DFT results

| Crystal | System | Theory | Remark | ε(+2/+1) − E_VBM, a-InGaZnO₄ [eV] |
|---|---|---|---|---|
| V_O–N complex near the a-SiO₂/a-InGaZnO₄ interface, model 2 | depth in a-InGaZnO₄ = 1.3 Å, relative to interface 2 | HISS | one site in one model; a metastable level in HSE06; the glass itself may hold the carrier; the defect moves or rebonds away from this site; includes a wider rearrangement of the stack; the same calculation in HSE06 missed its lab check | 2.80 |